HfPdNiAl [P-6m2], neutral Ni-on-Pd antisite, 32-atom cell by r2SCAN => density of electronic states g(E) within roughly 0.4 eV on either side of the Fermi level 0.513 states/eV per atom
NbRu2Cu [P4/mmm], neutral Cu-on-Nb antisite, 32-atom cell by PBEsol => density of electronic states g(E) within roughly 0.4 eV on either side of the Fermi level 1.005 states/eV per atom
monoclinic CoNi₇Ge₄ [Pm, no. 6], Ni-site Ag (Ag(Ni)) (site 2 of 7), 1 out of 14 by PBEsol => density of electronic states g(E) within roughly 0.4 eV on either side of the Fermi level 0.520 states/eV per atom
tetragonal MgPt₆Sn [P4/mmm, no. 123], neutral Mg-on-Sn antisite (Mg(Sn)), periodic cell with 32 atoms by LDA => density of electronic states g(E) within roughly 0.4 eV on either side of the Fermi level 0.670 states/eV per atom
tetragonal Cs₂HgF₅ [P4/mmm, no. 123], Hg-site Al (Al(Hg)), 1 out of 4 by r²SCAN+D3(BJ)-ATM+SOC => density of electronic states g(E) within roughly 0.4 eV on either side of the Fermi level 0.314 states/eV per atom
tetragonal Pt₅AlSi [P4/mmm, no. 123], Al-site Cd (Cd(Al)), 1 out of 4 by HSE06 => density of electronic states g(E) within roughly 0.4 eV on either side of the Fermi level 0.347 states/eV per atom
tetragonal Cr₂FeRhN [P4/mmm, no. 123] by HSE06 => density of electronic states g(E) within roughly 0.4 eV on either side of the Fermi level 0.455 states/eV per atom, spin polarisation near the Fermi level 2.43 %, largest on-site spin moment 3.077 μB
monoclinic Ti₃Co₄Ag [C2/m, no. 12] by r2SCAN => density of electronic states g(E) within roughly 0.4 eV on either side of the Fermi level 0.743 states/eV per atom
fcc Cu, Cr on a lattice site (Cr(Cu)), 1 out of 27 by r2SCAN => density of electronic states g(E) within roughly 0.4 eV on either side of the Fermi level 0.293 states/eV per atom, net spin magnetization integrated over the cell 4.06 μB, largest on-site spin moment 3.488 μB
Zr2Nb2Pd [I4/mmm] by PBEsol => density of electronic states g(E) within roughly 0.4 eV on either side of the Fermi level 0.888 states/eV per atom
CaLa2CSn [P2/m], In substituting for Sn, 1 in 6 by PBEsol => density of electronic states g(E) within roughly 0.4 eV on either side of the Fermi level 0.509 states/eV per atom
Hf2S [P63/mmc] by r²SCAN+SOC => density of electronic states g(E) within roughly 0.4 eV on either side of the Fermi level 0.457 states/eV per atom